Simulation summary

ordered Hg0.5Cd1.5Pb (space group #166) by r2SCAN meta-GGA → enthalpy of formation 0.03 eV/atom
Mo7Nb8O32Sb (space group #42) by HSE06 hybrid DFT → enthalpy of formation -2.25 eV/atom
Mn3O8Pb2 (space group #12) by r²SCAN+U+rVV10 → enthalpy of formation -1.72 eV/atom
Fe6Ga6Mn (space group #166) by r2SCAN meta-GGA → enthalpy of formation 0.07 eV/atom